[HSE06 ΔSCF on r2SCAN+rVV10 geometries] hydroxylated α-cristobalite SiO2(101) (single silanols, 4.9 OH/nm²), C atom (in C4H12NSi; bonded to 3 H and Si; one of 2 alike) of the adsorbed product of the step O-H* + SiMe2(NMe2)2 → O-SiMe2(NMe2)* + HNMe2, coverage = 0.61/nm2 (remark: not checked against measurements; the product may have lower forms): C 1s core-level shift with respect to C bound to 3 H and Si in gaseous bis(dimethylamino)dimethylsilane = 0.50 eV